Calculated properties

compound	functional	remark	result
amorphous Fe59Co18Nb16P7	r²SCAN	a learned potential made the glass	harmonic specific heat at 100 K 0.228 J/(g K); harmonic specific heat at 150 K 0.305 J/(g K); harmonic specific heat at 200 K 0.344 J/(g K); harmonic specific heat at 250 K 0.366 J/(g K); harmonic specific heat at room temperature 0.378 J/(g K); harmonic specific heat at 400 K 0.392 J/(g K)
non-crystalline In-Al-Si-Sn-O (cation ratio In:Al:Si:Sn = 38:23:20:19)	r2SCAN+rVV10	a learned potential made the glass	harmonic specific heat at 100 K 0.179 J/(g K); harmonic specific heat at 150 K 0.271 J/(g K); harmonic specific heat at 200 K 0.347 J/(g K); harmonic specific heat at 250 K 0.406 J/(g K); harmonic specific heat at room temperature 0.451 J/(g K); harmonic specific heat at 400 K 0.513 J/(g K)
non-crystalline Si-B-Zn-Al-O (cation ratio Si:B:Zn:Al = 50:22:18:10)	r2SCAN+rVV10	a learned potential made the glass; the cells have voids	harmonic specific heat at 100 K 0.275 J/(g K); harmonic specific heat at 150 K 0.411 J/(g K); harmonic specific heat at 200 K 0.524 J/(g K); harmonic specific heat at 250 K 0.619 J/(g K); harmonic specific heat at room temperature 0.699 J/(g K); harmonic specific heat at 400 K 0.822 J/(g K)
non-crystalline antimony-tellurium-selenium (40 at.% Sb, 8 at.% Te and 52 at.% Se)	r2SCAN+rVV10	a learned potential made the glass	harmonic specific heat at 500 K 0.246 J/(g K); harmonic specific heat at 600 K 0.247 J/(g K)